Y-Au-Al compound Y3Au2Al (P4/mmm), (100) surface, half a layer of Au2Al termination above 3 Y; r²SCAN; outer atoms move out from slab middle (Au): -0.16 Å; outer atoms move out from slab middle (Al): -0.40 Å
lanthanum gallium nitride LaGaN (R-3m), (01-12) surface, La termination above Ga; r²SCAN; outer atoms move out from slab middle (La): -0.14 Å
ScAlCO (0001) surface (R-3m), half a layer of Sc termination above O; r²SCAN; outer atoms move out from slab middle (Sc): -0.83 Å
Ba4P2O (001) surface (Cmce), half a layer of Ba termination above Ba; r²SCAN+rVV10; outer atoms move out from slab middle (Ba): -0.44 Å
Ba3ZnRu2O9 (P63/mmc), (0001) surface, ending in half a plane of Zn over 3 O; r²SCAN; outer atoms move out from slab middle (Zn): -0.59 Å
lanthanum gold germanide LaAuGe (P6_3mc), (10-10) surface, half a layer of La termination above AuGe; r²SCAN; outer atoms move out from slab middle (La): -0.25 Å
inverse spinel NiGa2O4 (110) surface (Imma), half a layer of Ga termination above NiGaO4; r²SCAN+U; outer atoms move out from slab middle (Ga): -0.89 Å
lithium copper tungsten oxide Li2CuW2O8 (P-1), (12-2) surface, O (out of LiO4) termination above LiO4, CuW2, LiO3 (out of LiO4) and LiO4; r²SCAN; outer atoms move out from slab middle (O): 0.11 Å
Hg(NO3)I (001) surface (Pnma), I termination above 2 O; r²SCAN+rVV10; outer atoms move out from slab middle (I): 0.04 Å
PdZrF6 (R-3), (01-12) surface, ending in F over 2 F; r²SCAN; outer atoms move out from slab middle (F): -0.08 Å
aluminum titanium oxide Al2TiO5 (Cmc2_1), (010) surface, O termination above O and Ti; r²SCAN; outer atoms move out from slab middle (O): -0.61 Å
strontium copper sulfide SrCu2S2 (Pnma), (210) surface, S termination above S and Sr; r²SCAN; outer atoms move out from slab middle (S): 0.32 Å